{"compound": "tetragonal LiMg3S3Cl", "space_group": "P4/mmm", "method": "time-dependent LDA", "main peak of electron energy loss by TDDFT [eV]": 17.6}
{"compound": "VCr2C2", "space_group": "Cmcm", "method": "time-dependent r²SCAN", "main peak of electron energy loss by TDDFT [eV]": 25.7}